DFT results

DFT-HSE06 run on LaCe2Sn3Bi6 (space group C2/m), uniaxial strain ε = +1% along [010] finished: electronic density of states near the Fermi level (within about 0.4 eV) = 0.717 states/eV per atom
vdW-DF-C09 run on Mg8SSe7 (space group P3m1), (0001) plane strained biaxially by -3% finished: m_e* = 0.20 m_e